Compound	Symmetry	Method	Alloy formation enthalpy from the R3 parent compounds Na2AgTlCl6 and Na2AgTlBr6 [meV atom⁻¹]
TlAgNa2Br3Cl3	No. 1	DFT-LDA	4.823